Calculated properties

| crystal | space group | case | functional | remark | result |
|---|---|---|---|---|---|
| Hf<sub>0.5</sub>Zr<sub>0.5</sub>O<sub>2</sub>:Ta,N (P21/c monoclinic) with 3.12% cation-site Ta and 1.56% anion-site N | - | cell and ions relaxed to zero stress, single Zr<sub>16</sub>Hf<sub>15</sub>TaO<sub>63</sub>N SQS cell | HSE06 on r2SCAN+rVV10 geometries | not checked against measurements | highest filled level relative to the polar Pca21 phase's (aligned at the anions) -0.07 eV; lowest empty level relative to the polar Pca21 phase's (aligned at the anions) -0.12 eV |
| gas-phase reaction Ag(NEtMe) → Ag + NEtMe | - | - | a collision-limit estimate on r2SCAN-D4//PBE0-D3(BJ) | not checked against measurements | log10 of an upper bound on the high-pressure rate constant in s⁻¹ (200 °C) 3.6; log10 of an upper bound on the high-pressure rate constant in s⁻¹ (300 °C) 5.8; log10 of an upper bound on the high-pressure rate constant in s⁻¹ (400 °C) 7.3 |
| isolated Be⁰–Pd⁰ atom pair | - | most stable electronic state found within the spin-unrestricted approach | scalar-relativistic r2SCAN | - | net number of unpaired spins (0.9 Å apart) 0.00; net number of unpaired spins (1 Å apart) 0.00; net number of unpaired spins (1.1 Å apart) 0.00; net number of unpaired spins (1.2 Å apart) 0.00; net number of unpaired spins (1.3 Å apart) 0.00; net number of unpaired spins (1.4 Å apart) 0.00 |
| La_Si substitution in the Ru(0001)/amorphous SiO<sub>2</sub>/Ru(0001) sandwich containing 1.1 extra O per nm² | - | 2.8 Å from the electrode's outer plane at interface 1, at a site bonded to 4 O, 10.5×10¹³ per cm² | GGA-PBEsol | one site in one model; includes another atom's leaving its site | number of Bader electrons that the electrode gains from the defect -0.27; Bader charge of the La atom 2.04 e |
| amorphous In-Ga oxide (In:Ga = 1:1) | - | O atom (bonded to 2 In and 2 Ga; 2.48 Å from the defect) at an O vacancy (charge +2; the missing O was bonded to 1 In and 2 Ga; nearest metals Ga at 2.3 Å, Ga at 2.3 Å, Ga at 2.6 Å, Ga at 2.8 Å and In at 3.1 Å) | LAK on r2SCAN geometries | such values missed their lab check; a learned potential made the glass | quadrupole coupling C_Q of ¹⁷O 4.09 MHz |
| Si | - | Au–N defect pair (Au<sub>Si</sub>–N<sub>Si</sub>), charge +1, spin 1/2, about C1 symmetry, nucleus: Si with 4 Si at 2.32 to 2.36 Å, 6.09 Å from the atom with the most spin | DD-PBE0 on HSE06 geometries | the isotropic part lacks core polarization | isotropic ²⁹Si hyperfine coupling a -10.0 MHz; axial ²⁹Si hyperfine coupling b (A∥ = a + 2b) -4.74 MHz |
| CoSi | P2<sub>1</sub>3 | Ir dopant on a Si site (Ir<sub>Si</sub>) | GGA-PBEsol | not checked against measurements; it's magnetic in only some functionals | formation energy relative to that of Ir's most stable site (extreme Co-rich limit, where a native defect costs no energy) 0.32 eV; formation energy relative to that of Ir's most stable site (extreme Si-rich limit, where a native defect costs no energy) 4.39 eV; formation energy relative to that of Ir's most stable site (chemical potentials midway between their two extremes) 2.36 eV |
| the gas-phase dissociative ionization e⁻ + Mg(NH2)(OiPr) → Mg(OiPr)⁺ (rearranged) + NH2 + 2 e⁻ | - | - | CCSD(T)//ωB97X-D3(BJ) | not checked against measurements | thermochemical threshold energy at 0 K 10.69 eV |
| amorphous mixed oxide of indium, gallium and zinc in the atomic proportions 4:2:3 | - | O atom (bonded to 1 Ga and 3 Zn; 3.46 Å from the defect) at an O vacancy (charge +2; the missing O was bonded to 1 In, 1 Ga and 1 Zn; nearest metals Zn at 2.0 Å, Ga at 2.5 Å, In at 2.5 Å, Zn at 3.2 Å and Ga at 3.6 Å) | LAK on r2SCAN geometries | such values missed their lab check; a learned potential made the glass; the sign means little, as η is near 1 | quadrupole coupling C_Q of ¹⁷O 3.01 MHz |
| CCO adsorbed on Rh(211) | - | - | r2SCAN+rVV10//rev-vdW-DF2 | the same calculation in rev-vdW-DF2 missed its lab check; the slab's lower magnetic state isn't used | formation energy (against CH4(g), H2O(g) and H2(g)) 2.71 eV |
| Cl on O's site in amorphous InGaZnO4 (cooled at 3 K/ps) | - | at an O site originally bonded to Ga at 1.88 Å, Zn at 2.02 Å, Zn at 2.10 Å, In at 2.29 Å, Fermi level at the conduction band minimum, against ½Cl2 and ½O2 | DD-PBE0 | a learned potential made the glass; not checked against measurements; one site in one model; includes a lasting rearrangement of the glass | formation energy (charge +1) 2.06 eV; formation energy (charge -1) 3.22 eV |
| monoclinic ZrO<sub>2</sub> | P2<sub>1</sub>/c | Nb–H defect pair (Nb<sub>Zr</sub>–H<sub>i</sub>), q = 0, point group C1 | r²SCAN | - | bond length H-Nb (at the defect) 1.715 Å; net spin moment 0 μB |
| 4H-SiC | P6<sub>3</sub>mc | vacancy–F defect pair (Vac<sub>Si</sub>–F<sub>i</sub>), 4H polytype, charge -1, spin 1, on the hexagonal site of Si, about Cs symmetry, nucleus: Si with 4 C at 1.81 to 1.91 Å, 1.81 Å from the atom with the most spin, mean of 2 alike | HSE | the isotropic part lacks core polarization | isotropic ²⁹Si hyperfine coupling a 12.3 MHz; axial ²⁹Si hyperfine coupling b (A∥ = a + 2b) -0.26 MHz |
| amorphous Al2O3 | - | one Kr atom | PBE0-D3(BJ) on r2SCAN+rVV10 geometries | not checked against measurements; a learned potential made the glass; in some cells the gas only turns or shifts at the saddle, or one of the path's saddles is unconfirmed, so the barrier may be too low, or a lower path may be missing, or the top is approximate, as no saddle converged | barrier to permeation (highest point of the easiest path through the glass, relative to the free gas, median over 5 cells) 6.23 eV; barrier to diffusion (highest point of the easiest path through the glass, relative to the lowest site, median over 5 cells) 4.62 eV |
| the gas-phase reaction WO2Br2 + SiH4 → WO2HBr + SiH3Br | - | - | ωB97M(2)//PBE0-D3(BJ) | not checked against measurements | reaction enthalpy at 298 K 54.4 kJ/mol |
| bare NiSi(010), in the setting Pnma, whose b is the shortest axis | - | surface Ni atom (bonded to 5 Si, and to Ga of the adsorbate; 0.1 Å below the adsorbate-free surface's top heavy atom) beside intact adsorbed GaMe3, coverage 0.89 per nm² | PBEsol ΔSCF on r2SCAN+rVV10 geometries | its lab check passed, but had no case like this; the thin slab distorts; the surface is metastable, as it has a lower form; at best metastable, as a reacted form is lower | core-level Ni 2p3/2 binding-energy shift (relative to the substrate's own line) -0.57 eV |
| charge-compensated Mn-doped tetragonal HfO<sub>2</sub> (P42/nmc) with Mn on 6.25% of cation sites and vacancies on 3.12% of O sites | - | cell and ions relaxed to zero stress, single Hf<sub>30</sub>Mn<sub>2</sub>O<sub>62</sub> SQS cell | r²SCAN | the same calculation in r2SCAN+rVV10 missed its lab check; the tetragonal cell is distorted, and is tetragonal only on average | energy relative to the polar Pca21 phase 17.8 meV per formula unit |
| an O vacancy with added F near the interface of SiO2 on Si0.75Ge0.25(001) strained to Si | - | 1.8 Å into the amorphous SiO2 from interface 1 | TASK | one site in one model; shallow levels aren't counted; its depth differs with its charge | stable charge with the Fermi level at the VBM of Si0.75Ge0.25 1 e; stable charge with the Fermi level at the CBM of Si0.75Ge0.25 -1 e |
| oxygen vacancy in TaN(001)/a-SiO<sub>2</sub>/TaN(001) stack with oxygen content raised by 4.0 atoms per nm² | - | 3.9 angstrom from the electrode's outer atomic plane at interface no. 1, inside non-crystalline SiO<sub>2</sub>, bonding partners 2 Si, 8.0×10¹³ per square centimetre | LAK | one site in one model; only its sign was checked against measurements | shift of the electron barrier (positive if the effective work function rises) 0.03 eV |
| wurtzite AlN with Y on 8.33% of the cation sites | - | (0001) film at +2% biaxial strain, one quasi-random Al44Y4N48 cell | r²SCAN | not checked against measurements | longitudinal sound speed along c at open circuit 9.79 km/s |
| Cl-passivated Si<sub>0.5</sub>Ge<sub>0.5</sub>(100)-2×1 (1 Cl/dimer atom) at an added O coverage of 19.6 atoms nm⁻² | - | removal of one surface atom as SiO(g), 1.23 nm² surface cell | r2SCAN+rVV10 | not checked against measurements; a rebuilt layer, which a real surface needn't reach; an upper bound; one random arrangement of the alloy | removal energy (at the easiest site found, with any ligands taken from the surface) 6.38 eV |
| substitutional Cl on the Al site at the Σ3 (111)[1-10] symmetric tilt grain boundary of CsCl-type NiAl | - | solute on the roomiest Al site, 0.57 nm² of boundary per solute atom | r²SCAN | not checked against measurements | segregation energy from a substitutional site in bulk NiAl (negative if bound) -1.01 eV |
| gas-phase dissociation dmap⁺ (rearranged) → (CH3)2NCH2CHCH3 + O⁺ | - | parent molecule: 1-dimethylamino-2-propoxyl radical | ωB97M-V//ωB97X-D3(BJ) | not checked against measurements; unsure, as CCSD(T) disagrees | dissociation energy at 0 K 13.09 eV |
| extra Cu atom in FSG dielectric (SiOF) (7% F) | - | charge +2, Fermi level at the gap centre, ⟨lowest-energy site⟩ averaged over the simulation cells | HSE06 on r2SCAN geometries | not checked against measurements; the glass is a bond-switching model | solution energy (against a free Cu atom) 1.31 eV |